r2SCAN+rVV10 predicts that the band of the antisymmetric C-H stretch of CH3 bonded to C (4 modes per cell) at the reacting site after the step O-HfCl3* + iPrOH → O-HfCl2(OiPr)* + HCl (earlier: HfCl4 binds at O-H and loses Cl as HCl) on α-cristobalite SiO2(101) with 4.9 single silanols per nm² (1.6 nm² cell) (remark: not checked against measurements; the product may have lower forms) has an infrared intensity I⊥ (per cell, field perpendicular to the surface plane) of 27 km/mol.